Computed values

Formula, Space group, Functional, Stiffness matrix element C11 [GPa], Stiffness matrix element C12 [GPa], Stiffness matrix element C13 [GPa], Stiffness matrix element C33 [GPa], Stiffness matrix element C44 [GPa]
GeSi4C5, R3m, SevenNet-l3i5 (machine-learned potential), 180.9, 182.4, 137.4, 240.9, 1.48